DFT results

r2SCAN run on amorphous indium-gallium oxide (1:2 In:Ga), In atom (neighbours O at 2.04, 2.13, 2.14, 2.23 and 2.23 Å; nearest metal Ga at 2.95 Å; 4.39 Å from the defect) at an O vacancy (charge +1; the missing O was bonded to 1 In and 2 Ga; nearest metals Ga at 1.8 Å, Ga at 1.9 Å, In at 2.0 Å, Ga at 3.0 Å and Ga at 3.3 Å) (remark: a learned potential made the glass; this form is never the stable one in HSE06) finished: s-orbital spin population in the atom's PAW sphere = 0.006 electrons, atomic p spin population (PAW sphere) = 0.002 electrons, d-orbital spin population in the atom's PAW sphere = 0.000 electrons
LAK on r2SCAN geometries run on amorphous indium-zinc oxide (1:1 In:Zn), Zn atom (neighbours O at 1.95, 1.97, 1.98 and 2.03 Å; H at 1.74 Å; nearest metal Zn at 2.92 Å; 1.74 Å from the defect) at interstitial H (charge 0; as H on metal; nearest metals Zn at 1.7 Å, Zn at 1.8 Å, In at 3.0 Å, In at 3.1 Å and Zn at 3.2 Å) (remark: a learned potential made the glass; the structure isn't a minimum in HSE06; this form is never the stable one in HSE06) finished: s-orbital spin population in the atom's PAW sphere = -0.014 electrons, atomic p spin population (PAW sphere) = -0.012 electrons, d-orbital spin population in the atom's PAW sphere = 0.094 electrons
r2SCAN run on a-InGaZnO4 cooled at a rate of 270 × 10¹² K/s, O atom (neighbours Ga at 1.96 Å (which has 5 O), In at 2.08 Å (4 O), Zn at 2.24 Å (5 O), In at 2.26 Å (6 O); 3.51 Å from the defect) at an O vacancy (charge +1; the missing O was bonded to 2 In and 1 Ga; nearest metals In at 2.0 Å, In at 2.1 Å, Ga at 2.3 Å, Ga at 3.5 Å and In at 3.8 Å) (remark: a learned potential made the glass; this form is never the stable one in HSE06) finished: s-orbital spin population in the atom's PAW sphere = 0.006 electrons, atomic p spin population (PAW sphere) = 0.084 electrons
HSE06 on r2SCAN geometries run on amorphous InGaZnO_x (In/Ga/Zn molar ratio 1/3/6), O atom (neighbours Zn at 1.87 Å (which has 4 O), Zn at 1.90 Å (3 O), Zn at 1.91 Å (4 O); 2.73 Å from the defect) at an O vacancy (charge +1; the missing O was bonded to 4 Zn; nearest metals Zn at 1.9 Å, Zn at 2.0 Å, Zn at 2.8 Å, Zn at 2.9 Å and Zn at 3.2 Å) (remark: a learned potential made the glass; this form is never the stable one in HSE06) finished: s-orbital spin population in the atom's PAW sphere = 0.006 electrons, atomic p spin population (PAW sphere) = 0.066 electrons
HSE06 on r2SCAN geometries run on amorphous InGaZnO_x (In/Ga/Zn molar ratio 1/1/2), Ga atom (neighbours O at 1.83, 1.84 and 1.87 Å; nearest metal Zn at 2.95 Å; 1.78 Å from the defect) with the most spin in its sphere at an O vacancy (charge +1; the missing O was bonded to 1 Ga and 2 Zn; nearest metals Ga at 1.8 Å, Zn at 2.0 Å, Zn at 2.4 Å, Zn at 3.5 Å and Zn at 3.7 Å) (remark: a learned potential made the glass; this form is never the stable one in HSE06) finished: s-orbital spin population in the atom's PAW sphere = 0.078 electrons, atomic p spin population (PAW sphere) = 0.091 electrons, d-orbital spin population in the atom's PAW sphere = 0.013 electrons
HSE06 on r2SCAN geometries run on amorphous indium-gallium oxide (1:1 In:Ga), O atom (neighbours In at 2.16 Å (which has 5 O), In at 2.17 Å (4 O), In at 2.31 Å (6 O), In at 2.48 Å (6 O); 2.54 Å from the defect) at an O vacancy (charge +1; the missing O was bonded to 3 In; nearest metals In at 2.0 Å, In at 2.0 Å, In at 2.4 Å, Ga at 3.2 Å and In at 3.5 Å) (remark: a learned potential made the glass; this form is never the stable one in HSE06) finished: s-orbital spin population in the atom's PAW sphere = 0.009 electrons, atomic p spin population (PAW sphere) = 0.047 electrons
r2SCAN run on amorphous indium-zinc oxide (1:3 In:Zn), O atom (neighbours Zn at 1.95 Å (which has 4 O), Zn at 1.98 Å (4 O), Zn at 2.02 Å (4 O), In at 2.27 Å (4 O); 2.96 Å from the defect) at an O vacancy (charge +1; the missing O was bonded to 2 In and 1 Zn; nearest metals Zn at 1.8 Å, In at 2.2 Å, In at 2.3 Å, Zn at 3.2 Å and Zn at 3.3 Å) (remark: a learned potential made the glass; it may ionize in a larger cell; this form is never the stable one in HSE06) finished: s-orbital spin population in the atom's PAW sphere = 0.007 electrons, atomic p spin population (PAW sphere) = 0.059 electrons
r2SCAN run on amorphous InGaZnO_x (In/Ga/Zn molar ratio 2/3/1), Ga atom (neighbours O at 1.81, 1.86, 1.86 and 1.88 Å; nearest metal In at 3.02 Å; 4.84 Å from the defect) at an O vacancy holding two H (charge +1; as H2; the missing O was bonded to 1 In, 2 Ga and 1 Zn; nearest metals Ga at 2.1 Å, Ga at 2.3 Å, In at 2.4 Å, Zn at 2.8 Å and Ga at 3.4 Å) (remark: a learned potential made the glass; this form is never the stable one in HSE06) finished: s-orbital spin population in the atom's PAW sphere = 0.005 electrons, atomic p spin population (PAW sphere) = 0.005 electrons, d-orbital spin population in the atom's PAW sphere = 0.001 electrons
HSE06 on r2SCAN geometries run on amorphous In-Ga-Zn oxide (In:Ga:Zn = 5:1:3), Zn atom (neighbours O at 1.86, 1.88 and 2.05 Å; nearest metal Zn at 2.95 Å; 2.16 Å from the defect) at an O vacancy (charge +1; the missing O was bonded to 1 Ga and 2 Zn; nearest metals Ga at 1.8 Å, Zn at 2.0 Å, Zn at 2.2 Å, In at 2.9 Å and Ga at 3.4 Å) (remark: a learned potential made the glass; this form is never the stable one in HSE06) finished: s-orbital spin population in the atom's PAW sphere = 0.004 electrons, atomic p spin population (PAW sphere) = 0.012 electrons, d-orbital spin population in the atom's PAW sphere = 0.008 electrons
HSE06 on r2SCAN geometries run on amorphous In-Ga-Zn oxide (In:Ga:Zn = 3:1:1), O atom (neighbours In at 2.04 Å (which has 4 O), In at 2.20 Å (5 O), In at 2.36 Å (5 O), In at 2.47 Å (6 O); 2.14 Å from the defect) at an O vacancy (charge +1; the missing O was bonded to 2 In and 1 Ga; nearest metals In at 1.7 Å, Ga at 2.0 Å, In at 2.3 Å, In at 3.0 Å and In at 3.4 Å) (remark: a learned potential made the glass; it may ionize in a larger cell; this form is never the stable one in HSE06) finished: s-orbital spin population in the atom's PAW sphere = 0.008 electrons, atomic p spin population (PAW sphere) = 0.041 electrons
HSE06 on r2SCAN geometries run on amorphous InGaZnO_x (In/Ga/Zn molar ratio 1/3/2), H atom (neighbours Zn at 1.75 Å (which has 4 O); nearest O at 2.31 and 2.40 Å) with the most spin in its sphere at interstitial H (charge 0; as H on metal; nearest metals Zn at 1.7 Å, Ga at 2.8 Å, Ga at 2.8 Å, Zn at 3.0 Å and Zn at 3.1 Å) (remark: a learned potential made the glass; the structure isn't a minimum in HSE06; this form is never the stable one in HSE06) finished: s-orbital spin population in the atom's PAW sphere = 0.288 electrons
LAK on r2SCAN geometries run on amorphous In-Zn oxide (In:Zn = 5:1), In atom (neighbours O at 2.09, 2.11, 2.13, 2.13 and 2.16 Å; nearest metal In at 3.28 Å; 4.83 Å from the defect) at an O vacancy (charge +1; the missing O was bonded to 1 In and 2 Zn; nearest metals In at 1.7 Å, Zn at 2.1 Å, Zn at 2.7 Å, In at 3.6 Å and In at 3.6 Å) (remark: a learned potential made the glass; this form is never the stable one in HSE06) finished: s-orbital spin population in the atom's PAW sphere = 0.003 electrons, atomic p spin population (PAW sphere) = 0.003 electrons, d-orbital spin population in the atom's PAW sphere = 0.002 electrons
LAK on r2SCAN geometries run on amorphous indium-zinc oxide (2:1 In:Zn), O atom (neighbours Zn at 1.93 Å (which has 4 O), Zn at 2.00 Å (4 O), Zn at 2.02 Å (4 O), In at 2.33 Å (6 O); 3.11 Å from the defect) at an O vacancy (charge +1; the missing O was bonded to 2 In and 2 Zn; nearest metals In at 1.8 Å, Zn at 2.3 Å, Zn at 2.6 Å, In at 2.6 Å and Zn at 3.3 Å) (remark: a learned potential made the glass; it may ionize in a larger cell; this form is never the stable one in HSE06) finished: s-orbital spin population in the atom's PAW sphere = 0.007 electrons, atomic p spin population (PAW sphere) = 0.090 electrons
HSE06 on r2SCAN geometries run on amorphous InGaZnO_x (In/Ga/Zn molar ratio 3/2/1), In atom (neighbours O at 2.03, 2.11, 2.21 and 2.62 Å; nearest metal Ga at 3.37 Å; 1.85 Å from the defect) with the most spin in its sphere at an O vacancy (charge +1; the missing O was bonded to 2 In and 1 Ga; nearest metals In at 1.8 Å, In at 2.1 Å, Ga at 2.3 Å, In at 3.0 Å and Ga at 3.4 Å) (remark: a learned potential made the glass; it may ionize in a larger cell; this form is never the stable one in HSE06) finished: s-orbital spin population in the atom's PAW sphere = 0.165 electrons, atomic p spin population (PAW sphere) = 0.087 electrons, d-orbital spin population in the atom's PAW sphere = 0.003 electrons
r2SCAN run on amorphous InGaZnO_x (In/Ga/Zn molar ratio 2/1/1), In atom (neighbours O at 2.14, 2.15, 2.17, 2.17 and 2.45 Å; nearest metal Ga at 3.16 Å; 2.24 Å from the defect) at an O vacancy (charge +1; the missing O was bonded to 3 In and 1 Zn; nearest metals In at 2.1 Å, Zn at 2.2 Å, In at 2.2 Å, In at 2.6 Å and Ga at 3.3 Å) (remark: a learned potential made the glass; it may ionize in a larger cell; this form is never the stable one in HSE06) finished: s-orbital spin population in the atom's PAW sphere = 0.044 electrons, atomic p spin population (PAW sphere) = 0.021 electrons, d-orbital spin population in the atom's PAW sphere = 0.004 electrons
HSE06 on r2SCAN geometries run on amorphous InGaZnO_x (In/Ga/Zn molar ratio 1/2/1), O atom (neighbours Ga at 1.85 Å (which has 4 O), Zn at 1.94 Å (5 O), In at 2.10 Å (6 O); H at 2.10 Å; 2.1 Å from the defect) at interstitial H (charge 0; as unbonded H; nearest metals Zn at 2.3 Å, Ga at 2.5 Å, Zn at 2.7 Å, Ga at 2.7 Å and In at 2.7 Å) (remark: a learned potential made the glass; this form is never the stable one in HSE06) finished: s-orbital spin population in the atom's PAW sphere = 0.008 electrons, atomic p spin population (PAW sphere) = 0.084 electrons